Computed values

When Ca8Sb5O2I [I422] is calculated with r2SCAN meta-GGA, the D_calc is 3.87 g cm⁻³, the signed distance to the hull of all other phases (positive above) is 148 meV atom⁻¹ and the cohesive energy E_c is 3.86 eV atom⁻¹. When VSr2O4 [I4/mmm] is calculated with r²SCAN+U, the D_calc is 5.21 g cm⁻³ and the signed distance to the hull of all other phases (positive above) is -12 meV atom⁻¹. When AlCuSi2TeS5 [P2] is calculated with r2SCAN meta-GGA, the D_calc is 3.37 g cm⁻³, the signed distance to the hull of all other phases (positive above) is 75 meV atom⁻¹ and the cohesive energy E_c is 4.05 eV atom⁻¹. When HfZn [Pm-3m] is calculated with r2SCAN meta-GGA, the D_calc is 11.48 g cm⁻³, the signed distance to the hull of all other phases (positive above) is 11 meV atom⁻¹, the cohesive energy E_c is 4.15 eV atom⁻¹ and the DOS(E_F) is 0.23 per eV per atom. We ran r2SCAN meta-GGA on Fe5Co4Si [Cmmm] and found that its D_calc is 7.98 g cm⁻³, its signed distance to the hull of all other phases (positive above) is 16 meV atom⁻¹, its cohesive energy E_c is 4.95 eV atom⁻¹ and its DOS(E_F) is 0.30 per eV per atom. We ran r²SCAN+rVV10 on NiSr2NaCl3 [P4/mmm] and found that its D_calc is 3.09 g cm⁻³, its signed distance to the hull of all other phases (positive above) is 337 meV atom⁻¹ and its cohesive energy E_c is 3.52 eV atom⁻¹. We ran r2SCAN meta-GGA on Hg2Mg10B18O39 [Cm] and found that its D_calc is 3.78 g cm⁻³, its signed distance to the hull of all other phases (positive above) is 23 meV atom⁻¹ and its cohesive energy E_c is 6.10 eV atom⁻¹. When ZrFe2Si2 [I4/mmm] is calculated with r2SCAN meta-GGA, the D_calc is 6.03 g cm⁻³, the cohesive energy E_c is 5.43 eV atom⁻¹ and the DOS(E_F) is 0.26 per eV per atom. We ran r2SCAN meta-GGA on GaPt [Pnma] and found that its D_calc is 13.17 g cm⁻³, its cohesive energy E_c is 4.97 eV atom⁻¹ and its DOS(E_F) is 0.252 per eV per atom. When Cs2Hg2I4Br2·H2O [Pc] is calculated with r²SCAN+rVV10, the D_calc is 5.20 g cm⁻³, the signed distance to the hull of all other phases (positive above) is 1 meV atom⁻¹ and the cohesive energy E_c is 2.51 eV atom⁻¹. We ran r2SCAN meta-GGA on Ag2VO6As [P-1] and found that its D_calc is 5.55 g cm⁻³, its signed distance to the hull of all other phases (positive above) is 3 meV atom⁻¹ and its cohesive energy E_c is 4.43 eV atom⁻¹. When CdIn2GeN4 [Pmn21] is calculated with r2SCAN meta-GGA, the D_calc is 6.81 g cm⁻³, the signed distance to the hull of all other phases (positive above) is -3 meV atom⁻¹ and the cohesive energy E_c is 3.70 eV atom⁻¹. When Zn2Au3Y [P-3m1] is calculated with r2SCAN meta-GGA, the D_calc is 12.11 g cm⁻³, the signed distance to the hull of all other phases (positive above) is 16 meV atom⁻¹, the cohesive energy E_c is 3.45 eV atom⁻¹ and the DOS(E_F) is 0.36 per eV per atom. We ran r2SCAN meta-GGA on WZrSi [P4/nmm] and found that its D_calc is 9.76 g cm⁻³, its signed distance to the hull of all other phases (positive above) is 95 meV atom⁻¹, its cohesive energy E_c is 6.69 eV atom⁻¹ and its DOS(E_F) is 0.59 per eV per atom. We ran r2SCAN meta-GGA on Fe2MnS4 [I-4] and found that its D_calc is 3.28 g cm⁻³, its signed distance to the hull of all other phases (positive above) is 47 meV atom⁻¹ and its cohesive energy E_c is 4.15 eV atom⁻¹. When BeFe4As2 [I4/mcm] is calculated with r2SCAN meta-GGA, the D_calc is 7.14 g cm⁻³, the signed distance to the hull of all other phases (positive above) is 23 meV atom⁻¹, the cohesive energy E_c is 4.12 eV atom⁻¹ and the DOS(E_F) is 0.53 per eV per atom. We ran r2SCAN meta-GGA on V15MgLi12Na3SiO48 [P1] (no spin) and found that its D_calc is 3.02 g cm⁻³ and its cohesive energy E_c is 5.47 eV atom⁻¹. When Pt4ThK [F-43m] is calculated with r2SCAN meta-GGA, the D_calc is 15.02 g cm⁻³, the cohesive energy E_c is 5.70 eV atom⁻¹ and the DOS(E_F) is 0.761 per eV per atom. When CaPdBi [Pnma] is calculated with r2SCAN meta-GGA, the D_calc is 8.14 g cm⁻³, the signed distance to the hull of all other phases (positive above) is -55 meV atom⁻¹, the cohesive energy E_c is 3.64 eV atom⁻¹ and the DOS(E_F) is 0.49 per eV per atom. When WTa3 [Immm] is calculated with r2SCAN meta-GGA, the D_calc is 17.30 g cm⁻³, the signed distance to the hull of all other phases (positive above) is -2 meV atom⁻¹, the cohesive energy E_c is 8.02 eV atom⁻¹ and the DOS(E_F) is 0.86 per eV per atom. When Co3AlB [Pm-3m] is calculated with r2SCAN meta-GGA, the D_calc is 6.77 g cm⁻³, the signed distance to the hull of all other phases (positive above) is 190 meV atom⁻¹, the cohesive energy E_c is 4.93 eV atom⁻¹ and the DOS(E_F) is 0.34 per eV per atom. When In2C3N6 [R-3c] is calculated with r2SCAN meta-GGA, the D_calc is 3.74 g cm⁻³, the signed distance to the hull of all other phases (positive above) is -2 meV atom⁻¹ and the cohesive energy E_c is 5.16 eV atom⁻¹. We ran r2SCAN meta-GGA on MoAs [P-6m2] and found that its D_calc is 8.79 g cm⁻³, its signed distance to the hull of all other phases (positive above) is 38 meV atom⁻¹, its cohesive energy E_c is 4.52 eV atom⁻¹ and its DOS(E_F) is 0.42 per eV per atom. We ran r²SCAN+rVV10 on Sc3KS4 [R-3m] and found that its D_calc is 3.15 g cm⁻³, its signed distance to the hull of all other phases (positive above) is 10 meV atom⁻¹, its cohesive energy E_c is 5.33 eV atom⁻¹ and its DOS(E_F) is 0.41 per eV per atom. When ThSi [Cmcm] is calculated with r2SCAN meta-GGA, the D_calc is 8.84 g cm⁻³, the signed distance to the hull of all other phases (positive above) is 15 meV atom⁻¹, the cohesive energy E_c is 6.01 eV atom⁻¹ and the DOS(E_F) is 0.57 per eV per atom. Measurements on ThSi (Pnma) find a density of 8.92 g/cm³ (theoretical density). We ran r²SCAN+rVV10 on CsAsS6 [Pmn21] (no spin) and found that its D_calc is 2.90 g cm⁻³ and its cohesive energy E_c is 3.17 eV atom⁻¹. We ran HSE06 hybrid DFT on AuNa23Si12O36 [P1] and found that its D_calc is 2.91 g cm⁻³. When PbS [P-6m2] is calculated with rev-vdW-DF2, the D_calc is 7.45 g cm⁻³. When PbS (Fm-3m) is measured, the density is 7.5 g/cm³ (300 K). When Sb11S18 [P1] is calculated with r²SCAN+rVV10, the D_calc is 4.32 g cm⁻³, the signed distance to the hull of all other phases (positive above) is 84 meV atom⁻¹, the cohesive energy E_c is 3.19 eV atom⁻¹ and the DOS(E_F) is 0.20 per eV per atom. When NbTa2O7F [Cm] is calculated with r2SCAN meta-GGA, the D_calc is 6.16 g cm⁻³, the signed distance to the hull of all other phases (positive above) is 60 meV atom⁻¹ and the cohesive energy E_c is 6.92 eV atom⁻¹. We ran r2SCAN meta-GGA on Ti3Na2O7 [P21/m] and found that its D_calc is 3.46 g cm⁻³, its signed distance to the hull of all other phases (positive above) is 8 meV atom⁻¹ and its cohesive energy E_c is 6.03 eV atom⁻¹. Measurements on Ti3Na2O7 (P21/m) find a density of 3.425 g/cm³ (298 K). We ran r²SCAN+U on fresnoite-type V3Rb2O8 and found that its D_calc is 3.38 g cm⁻³ and its signed distance to the hull of all other phases (positive above) is -25 meV atom⁻¹.